With vdW-DF-C09, we obtain for orthorhombic iron tetraboride (FeB$_4$) (Pnnm) (biaxially strained by -1.5% in the (010) plane) a density of states within about 0.2 eV of the Fermi energy of 0.304 states/eV per atom.

Calculations on tetragonal Na$_2$MgZnAs$_2$ (P$\bar{4}$m2) (biaxially strained by +2% in the (001) plane) with GW (G0W0@LDA) yield a computed band gap of 0.97 eV.

Calculations on Ag2TaNbO6 (R3) (+3% biaxial strain in the (0001) plane) with HSE06@PBE yield a computed band gap of 3.69 eV.

Calculations on AgNi$_{4}$Er (F-43m, cubic) (-1% biaxial strain in the (001) plane) with DFT (r2SCAN) (remark: doubtful) yield a magnetization M of 0.74 μB/atom.

Calculations on trigonal Cd$_2$SSe (P3m1) (pressure: 2 GPa) with SevenNet-l3i5 (machine-learned potential) yield a lowest ω$_{opt}$(Γ) (< 0 if imaginary) of 34.17 1/cm.

With PBE+D3(BJ), we obtain for trigonal TaPtS$_2$Se$_2$ (P$\bar{3}$m1) (using the VPtS$_2$Se$_2$ cell parameters) an average nearest-neighbor distance ⟨d$_{NN}$⟩ of 2.484 Å and a ⟨d⟩ from the Ta site to its 6 NNs of 2.595 Å.

Calculations on trigonal In$_2$SeS (P3m1) (pressure: 1.5 GPa) with PET-OMAD-S+D3(BJ) (machine-learned potential) yield a lowest ω$_{opt}$(Γ) (< 0 if imaginary) of 30.18 1/cm.

With DFT (PBEsol), we obtain for L12 ScAl3 (Pm-3m) (at 8 GPa) a density of states within about 0.2 eV of the Fermi energy of 0.295 states/eV per atom and a Fermi-surface average of v$_F$ of 7.755 10⁵ m/s.

With DFT (LDA), we obtain for triclinic ZrTi$_3$O$_8$ (P1) (biaxially strained by +1% in the (001) plane) an atomic volume of 11.9 Å3/atom.

With vdW-DF-C09, we obtain for tetragonal Ca$_2$SO (P4/mmm) (remark: without LO-TO splitting) a maximum zone-center phonon frequency (no LO-TO splitting) of 372 1/cm.

With DFT (LDA), we obtain for HfGeO4 (Cmmm) a directionally averaged hole effective mass (harmonic mean) of 1.608 m0, a Voigt–Reuss–Hill shear modulus of 113.7 GPa, a VRH Young's modulus of 294.4 GPa, a Poisson's ratio (Hill) of 0.294 and a speed of sound (longitudinal, polycrystalline) of 6.946 km s⁻¹.

With DFT (PBEsol), we obtain for tetragonal Mn$_2$CoNi (P4/mmm) a lattice parameter along the a axis of 2.856 Å, a c of 5.652 Å, a crystallographic density D$_x$ of 8.196 g/cm³, an average nearest-neighbor distance ⟨d$_{NN}$⟩ of 2.458 Å, a minimum distance from Ni to its nearest neighbors of 2.478 Å and a maximum first-shell bond length around nickel of 2.478 Å.

With DFT (PBE), we obtain for K3P (P63/mmc) an atomic volume of 35.7 Å3/atom.

With DFT (PBE), we obtain for tetragonal Mn$_2$ReCSn (P4/mmm) (biaxially strained by +1% in the (001) plane) a density of states within about 0.2 eV of the Fermi energy of 0.615 states/eV per atom, a spin polarization ratio near the Fermi energy of -20.91 % and a maximum local spin moment of 1.396 μB.

With DFT (PBEsol), we obtain for tetragonal barium zirconium oxide (BaZrO$_3$) (I4/mcm) ([001] axis strained uniaxially by -1%) (remark: doubtful) a directionally averaged hole effective mass (harmonic mean) of 1.299 m0.

Calculations on a sheet of MoSSe (+1% biaxial strain in its plane) with DFT (r2SCAN) yield a computed band gap of 1.43 eV.

Calculations on monoclinic CoZnO$_2$ (Cm) with MACE-MPA-0 (machine-learned potential) yield an atomic volume of 12.4 Å3/atom.

With SCAN, we obtain for cubic PbZrO3 (Pm-3m) (at 2 GPa) a computed minimum direct energy gap of 2.747 eV.

Calculations on cubic Mn$_3$Sb (Pm$\bar{3}$m) with DFT (PBEsol) yield a crystallographic density D$_x$ of 8.962 g/cm³, an average nearest-neighbor distance ⟨d$_{NN}$⟩ of 2.658 Å, a lattice parameter along the a axis of 3.759 Å and a ⟨d⟩ from the Mn site to its 12 NNs of 2.658 Å.

With DFT (PBEsol), we obtain for tetragonal AlSi$_2$TaO$_8$ (I$\bar{4}$m2) an effective mass of electrons of 1.21 m0.

With DFT (LDA), we obtain for delta-titanium(III) nitride (remark: without LO-TO splitting) a maximum zone-center phonon frequency (no LO-TO splitting) of 553 1/cm.

Calculations on RbNa7Mn2O6 (C2/m) with PBE+U yield a lattice parameter along the a axis of 11.42 Å, a cell parameter along the b axis of 4.311 Å, a c of 11.21 Å and a β (conventional cell) of 91.80 deg.

With RPBE, we obtain for RhIrO4 (Pmn21) (+0.75% uniaxial strain along [100]) a computed band gap of 0.00 eV.

With SevenNet-0 (machine-learned potential), we obtain for trigonal Na$_2$AgI$_3$ (P$\bar{3}$m1) ((0001) biaxial strain, ε$_∥$ = +1.6%, ε$_⊥$ = 0) an E$_{strain}$ of 2.035 meV atom⁻¹ and an average of the two in-plane principal stresses (tension taken as positive) of 0.625 GPa.